DFT results

r2SCAN+SOC run on CaSr2Ba3(1 0 0) in Cmmm, 9.9 Å film (remark: doubtful: it includes the strain energy of another functional's geometry) finished: surface energy = 0.37 J/m²
HISS run on CuLi3Cl4(11-20) in R3m, 5.7 Å film finished: calculated band gap = 5.23 eV
N12 run on ordered ZnSe0.125Te0.875 in P3m1, neutral zinc monovacancy (site 3 of 8), 48-atom cell (remark: doubtful: the moment doesn't fit the electron count, so bands are partly filled on this k-mesh) finished: net spin moment of the cell = 1.105 μB, largest spin moment on one atom = 0.154 μB
r2SCAN run on MgBa2F6(10-10) in P-3m1, 19.9 Å film (remark: doubtful) finished: calculated smallest direct gap = 5.920 eV